Calculated properties

Task: estimate the r²SCAN result for RuPt (No. 129).
Answer: ΔH_f -0.04 eV atom⁻¹

Task: estimate the r²SCAN result for Hf₂Ti₃GeO₁₂ (No. 7).
Answer: shear modulus μ 90 GPa and elastic modulus (E) 234 GPa

Q: What does r²SCAN give for rutile HfO2 (P42/mnm) (temperature: 300, grain: 20)?
A: The κ_L along the highest-κ direction at room temperature (r2SCAN, BTE) is 34.48 W/(m K), the directionally averaged lattice thermal conductivity κ_l at room temperature for a monoisotopic composition (Peierls–Boltzmann equation, r2SCAN) is 26.55 W/(m K), the 4ph scattering rate Γ_4ph normalised by the total rate for heat-carrying modes at room temperature (BTE with r2SCAN force constants) is 5.0 %, the r2SCAN BTE mean free path Λ_50 at 50% thermal conductivity accumulation at room temperature is 54.9 nm, the r2SCAN-BTE κ_l ∥ a at room temperature is 22.36 W/(m K) and the lattice contribution to the thermal conductivity along b at room temperature (Boltzmann transport, r2SCAN meta-GGA) is 22.36 W/(m K).
Experiment gives HfO2 (monoclinic, P21/c) a thermal conductivity of 1.14 W/(m K).

Task: estimate the r²SCAN result for BeCdSi₂P₄ (No. 82).
Answer: cell volume per atom 18.9 A^3/atom